First-principles data

Formula & Space group & System & Functional & Remark & Result & measured \\
\hline
BiSb$_{3}$Te$_{6}$ & - & isolated sheet, under an in-plane biaxial strain of +1% & PBEsol & - & ionisation energy 5.11 eV & - \\
InScO$_{3}$ & R32 & uniaxial strain ε = +1% along [1$\bar{1}$00] & PBEsol & - & energy difference ΔE with respect to the unstrained lattice 0.725 meV atom⁻¹; uniaxial stress (tension positive) 1.915 GPa & - \\
Ti$_{2}$ZrBa$_{3}$O$_{9}$ & P4mm & ε$_{biax}$ = -2.4% in the (001) plane & PBEsol & - & calculated smallest valence-to-conduction band gap at the same k-point 2.248 eV & - \\
InSn$_{3}$Ni$_{3}$ & Cm & - & SevenNet-0 (machine-learned potential) & - & softest optical mode frequency at q = 0 (negative if unstable) 64.85 cm-1 & - \\
In$_{2}$Ga$_{2}$SbBi$_{3}$ & Pm & - & PBEsol & - & a 4.775 Å; lattice parameter b 4.772 Å; unit-cell parameter c 9.494 Å; crystal density 8.579 g/cm³; mean NN distance 2.951 Å; lattice angle β of the conventional cell 90.10 ° & - \\
BiSnCuAg & P3m1 & - & rev-vdW-DF2 & - & volume per atom 23.4 Å3/atom & - \\
NdLaBr4 & - & sheet, +1.5% biaxial strain in its plane & PBEsol & - & electronic density of states near the Fermi level (within about 0.2 eV) 0.991 states/eV per atom; spin polarisation of the electronic states near the Fermi level 76.31 %; largest local magnetic moment (spin contribution) 3.435 μB; energy difference ΔE with respect to the unstrained lattice 3.862 meV atom⁻¹; mean in-plane stress (σ$_{xx}$ + σ$_{yy}$)/2 (negative in compression) 0.988 N/m & - \\
AgCrZrS4 & P2/m & on the lattice of AgCrZrSe4 & HSEsol & - & calculated E$_{g}$ 1.73 eV & - \\
ZrTi3O8 & C222 & - & PBEsol & doubtful & hole effective mass (harmonic mean over directions) 2.417 m_e & - \\
SnZrBa$_{2}$O$_{6}$ & P4/mmm & ε$_{biax}$ = +3% in the (100) plane & WC & - & volume per atom 15.1 Å3/atom & - \\
Heusler MnCo$_{2}$Ti & Fm$\bar{3}$m & - & SevenNet-0 (machine-learned potential) & - & E$_{form}$ -0.31 eV per atom & - \\
SnHfO$_{4}$ & R$\bar{3}$m & - & LAK & - & calculated smallest valence-to-conduction band gap at the same k-point 3.621 eV & - \\
Pd & Fm-3m & - & PBEsol & - & C$_{44}$ 74.83 GPa; polycrystalline Poisson's ratio ν (Hill average) 0.384; polycrystalline longitudinal elastic wave velocity v$_{l}$ 4.749 km/s; aggregate shear-wave velocity V$_{S}$ 2.058 km/s; Debye temperature Θ$_{D}$ from the average sound velocity 283.7 K & C44 71.7 GPa (single crystal), Poisson's ratio 0.39 (fcc, 298 K, annealed), longitudinal speed of sound 4372 m/s (polycrystal, 293 K), transverse speed of sound 2.005 km/s (cubic, 0 K), Debye temperature 274 K (low-temperature value) \\
ZnGeSb$_{2}$ & R3m & - & PBE & - & volume per atom 29.7 Å3/atom & - \\
CrAsS$_{4}$ & - & isolated sheet, under an in-plane biaxial strain of +1.5% & LDA+U & not the ground state & largest local magnetic moment (spin contribution) 3.110 μB & - \\
Ni$_{11}$Li$_{3}$As$_{7}$ & Pm & - & PBE & - & a 9.330 Å; lattice parameter b 3.723 Å; unit-cell parameter c 9.336 Å; lattice angle β of the conventional cell 119.5 ° & - \\